DFT results

Calculations on triclinic Cs8Zr4Ti12O35Te (#1) with r²SCAN yield a density of 4.02 g cm⁻³ and a cohesive energy (E_coh) of 6.19 eV atom⁻¹.